Calculated properties

| Crystal | Symmetry | System | Theory | Remark | E<sub>vac</sub> − E<sub>CBM</sub> [eV] |
|---|---|---|---|---|---|
| Cd<sub>3</sub>BeS<sub>4</sub> (100) surface | I-42m | 8.4-Å-thick slab | r²SCAN+rVV10 | - | 5.4 |
| Zn<sub>2</sub>PbSrO<sub>2</sub>S<sub>2</sub> | P3m1 | two-dimensional structure, 1L | TASK | doubtful | 5.6 |
| SnAuScS<sub>2</sub>Se (010) surface | Cmcm | 14.0-Å-thick slab | HSE06 | - | 3.6 |
| Sc<sub>2</sub>Te<sub>3</sub> (100) surface | Fddd | 4.1-Å-thick slab | HSE06 | - | 3.9 |
| Pb<sub>2</sub>CaO<sub>2</sub>Cl<sub>2</sub> | C2/m | two-dimensional structure, 1L | rVV10 | - | 3.3 |
| Sr2YTaO6 | P21/c | (010) surface, 8.8 Å film | r2SCAN | - | 1.8 |
| PbMn2Br6 | C2/m | sheet, 2 layers | TASK | - | 2.8 |
| BeCN<sub>2</sub> | - | (100) thin film, around 9 Å in thickness, indices relative to the ordered structure's axes, outermost C exchanged for Si | HSE06 | - | 4.2 |
| ordered Sn<sub>0.5</sub>Ge<sub>0.25</sub>Si<sub>0.25</sub> (110) surface | I-42d | 6.4 Å film with H-terminated surfaces | r2SCAN | - | 3.3 |
| Mn<sub>2</sub>CdBr<sub>6</sub> | - | two-dimensional structure | HISS | - | 3.1 |
| Sr2CN2F2 | P-3m1 | (11-20) surface, 10.0 Å film | HSE06 | - | 0.9 |
| RuMg<sub>2</sub>H<sub>6</sub> (111) surface | Fm-3m | 7.6-Å-thick slab | HSE12 | - | 1.5 |